Computed values

Task: estimate the r²SCAN+U result for CaMoO3 [P21/c].
Answer: energy of formation -2.64 eV/atom
When CaMoO3 (Pnma) is measured, the formation enthalpy is -299.4 kcal/mol (298 K).

Q: What does HSE06 + spin-orbit coupling give for electron transport in SnSO4 [Pnma, #62]?
A: The Seebeck coefficient at 600 K (doping 1e+18 per cm³) is -650 μV/K, the Seebeck coefficient at 600 K (doping 1e+19 per cm³) is -452 μV/K, the Seebeck coefficient at 600 K (doping 1e+20 per cm³) is -260 μV/K and the Seebeck coefficient at 600 K (doping 1e+21 per cm³) is -107 μV/K.

Q: What does DFT (r2SCAN) give for LaGaO3 [Imma] (remark: has imaginary modes)?
A: The most imaginary phonon frequency is -47 cm-1 and the highest phonon frequency is 718 cm-1.

Task: estimate the r²SCAN+U result for Co3LaO6 [C2/m, #12] (600 K).
Answer: lattice thermal conductivity (a) 21 W/(m K), lattice thermal conductivity (b) 17 W/(m K) and lattice thermal conductivity (c) 6.5 W/(m K)

Q: What does r²SCAN+U give for WTaCa2O6 [R3, #146]?
A: The rms displacement along one axis at 298 K (Ca) is 0.094 Å, the rms displacement along one axis at 298 K (Ta) is 0.056 Å, the rms displacement along one axis at 298 K (W) is 0.055 Å and the rms displacement along one axis at 298 K (O) is 0.090 Å.

Task: estimate the DFT (r2SCAN) result for MgHfWO6 [P42nm] (at 600 K).
Answer: frequency below which heat is carried (50%) 65 cm-1 and frequency below which heat is carried (90%) 208 cm-1

Q: What does DFT (r2SCAN) give for double perovskite UMgSr2O6 (remark: without LO-TO splitting)?
A: The top optical phonon is 744 cm-1.

Q: What does r²SCAN+U give for Mn3TiO8 [P63mc] (at 600 K)?
A: The frequency below which heat is carried (50%) is 81 cm-1 and the frequency below which heat is carried (90%) is 166 cm-1.

Q: What does r²SCAN+rVV10 give for CsP7 [Pbcm, #57]?
A: The rms displacement at 298 K (Cs, a) is 0.158 Å, the rms displacement at 298 K (Cs, b) is 0.186 Å, the rms displacement at 298 K (Cs, c) is 0.165 Å, the rms displacement at 298 K (P, a) is 0.159 Å, the rms displacement at 298 K (P, b) is 0.162 Å and the rms displacement at 298 K (P, c) is 0.121 Å.

Q: What does r²SCAN+rVV10 give for InS [P6_3/mmc, #194] (300 K)?
A: The median speed (heat carriers along the worst direction) is 0.95 km/s and the median lifetime (heat carriers along the worst direction) is 72 ps.

Task: estimate the r²SCAN + spin-orbit coupling result for electron transport in ordered Sr0.5Ca0.5F2 [R-3m, #166].
Answer: Seebeck coefficient at 600 K (doping 1e+18 per cm³) -505 μV/K, Seebeck coefficient at 600 K (doping 1e+19 per cm³) -309 μV/K and Seebeck coefficient at 600 K (doping 1e+20 per cm³) -132 μV/K

Q: What does r²SCAN+rVV10 and r²SCAN give for Bi4CaS7 [Cm, #8]?
A: The strongest Raman line is 82 cm-1, the strongest Raman line percent of area is 16, the strongest Raman line efficiency is 5000 ×10⁻⁹ per cm per sr, the total Raman efficiency is 30000 ×10⁻⁹ per cm per sr and the mean electronic permittivity is 10.12.